DFT results

At the r2SCAN+rVV10 level, H2 adsorbed on methylated amorphous SiO2 (a model of SiOCH), with 2.8 Si-CH3 and 1.4 OH per nm², carrying the product of O-H* + MoCp2H2 → O-MoH2(C5H5)* + CpH (A = 1.45 nm² per cell) (remark: not checked against measurements; one patch of a glass that a learned potential made; the slab may have a lower form) shows a molecular adsorption energy (negative if bound) of -0.30 eV.

At the optB88-vdW//r2SCAN+rVV10 level, the reaction MoCl5 → MoCl4* + Cl* at a full inhibitor layer of (3-aminopropyl)triethoxysilane (bound by APTES → SiC7H18NO2* + C2H5O*; 1.3 per nm²) on bare tungsten(110) (A = 1.48 nm² per cell) (remark: not checked against measurements; other bonds change too; the reference layer relaxed to a lower form) shows a reaction energy (from the separated reactants to the adsorbed products) of -4.29 eV.

According to transition-state theory on optB88-vdW//r2SCAN+rVV10, Si2Cl6 adsorbed on a full inhibitor layer of aniline (bound by aniline → C6H6N* + ½ H2; 4.5 per nm²) on bare (100) face of TiN (A = 1.78 nm² per cell) (remark: not checked against measurements; its electronic state is in doubt; with estimated vibrations) has a log10 of the rate constant of molecular desorption in s⁻¹ (250 °C) of 13.0.

According to r2SCAN+rVV10, the reaction O-[C3H9Si]* + Hf(NO3)4 → O-Hf(NO3)3* + [C3H9Si]NO3 at a full inhibitor layer of (dimethylamino)trimethylsilane (bound by SiMe3(NMe2) + H* → SiC3H9* + C2H7N; 2.5 per nm²), less one molecule per cell, on a-HfO2 with an OH site density of 6.7 sites/nm² (A = 1.19 nm² per cell) (remark: one patch of a glass that a learned potential made) has a Bader charge of the reacting Si atom at the transition state of 2.97 e and a Bader charge of the reacting Hf atom at the transition state of 2.71 e.

According to rev-vdW-DF2//r2SCAN+rVV10, the reaction TiI4 → TiI3* + I* at a full inhibitor layer of aniline (bound by aniline → C6H6N* + ½ H2; 1.9 per nm²), less one molecule per cell, on bare ruthenium(0001) (A = 1.57 nm² per cell) (remark: not checked against measurements; an unconfirmed saddle; other bonds change too) has a transition-state energy (relative to the separated reactants) of -5.14 eV.

At the transition-state theory on r2SCAN+rVV10 level, the reaction [C6H6N]* + MoCl5 → Cl* + [C6H6N]MoCl4* at a full inhibitor layer of aniline (bound by aniline → C6H6N* + ½ H2; 3.7 per nm²) on bare Cu(110) (1.08 nm² cell, gas at 10 Pa) (remark: not checked against measurements; a lower path may exist; an unconfirmed saddle; each molecule is taken to wait as the bound ion; the adsorbed precursor is ionized, so this holds only at about one per cell; with estimated vibrations) shows a log10 of the prefactor of the reaction from the adsorbed state in s⁻¹ (400 °C) of 11.8 and a log10 of the rate constant of the reaction from the adsorbed state in s⁻¹ (400 °C) of 8.0.

At the ωB97M-V//r2SCAN+rVV10 level, MoCl5 adsorbed on OH-terminated hexagonal La2O3(0001) at a coverage of 10.0 OH nm⁻² (A = 1.20 nm² per cell) (remark: not checked against measurements; includes a rearrangement of the surface; the slab has a lower form; the surface has many forms, and lower ones may exist) shows a molecular adsorption energy (negative if bound) of -4.77 eV.

According to r2SCAN+rVV10, the reaction Ru(acac)2(CO)2 → C12H13O6Ru* + H* (by C-H scission; Ru(acac)2(CO)2 = bis(acetylacetonato)dicarbonylruthenium) on bare Mo(110) (1.54 nm² cell) has a Bader charge of the reacting Mo atom at the transition state of 0.22 e, a Bader charge of the reacting C atom at the transition state of -0.20 e and a Bader charge of the reacting H atom at the transition state of -0.18 e.